formula, method, result
gas-phase abstraction Pt(MeCp)(CH3)3 + O → Pt(cyclo[C(CH2)CHCHCHCH])(CH3)3 + OH, ωB97M-V//ωB97X-D3(BJ), Eckart tunneling factor at the highest transition state (100 °C) 1.9; Eckart tunneling factor at the highest transition state (200 °C) 1.5; Eckart tunneling factor at the highest transition state (300 °C) 1.3; Eckart tunneling factor at the highest transition state (400 °C) 1.2
gas-phase oxidative addition Ir(MeCp) + H2S → IrH(MeCp)(SH), ωB97M-V//ωB97X-D3(BJ), "Eckart tunneling factor at the highest transition state (100 °C, triplet path) 1; Eckart tunneling factor at the highest transition state (200 °C, triplet path) 1; Eckart tunneling factor at the highest transition state (300 °C, triplet path) 1; Eckart tunneling factor at the highest transition state (400 °C, triplet path) 1"